Calculated properties

LDA on r2SCAN+rVV10 geometries run on 180° domain wall on the (100) plane in tetragonal KNbO3, -1% biaxial strain, ⊥ Ps (remark: not checked against measurements) finished: domain-wall energy = 17.6 mJ/m²
LDA on r2SCAN+rVV10 geometries run on 180° polarization domain wall on the (100) plane of orthorhombic ZrO2 (space group No. 29, Pca2_1), with the tetragonal pattern reversed and the polar layers in register, at -2% biaxial strain across the polar axis (remark: not checked against measurements) finished: domain-wall energy = 145.4 mJ/m², barrier for the whole wall to move one step with oxygen crossing the cation plane = 52.6 mJ/m²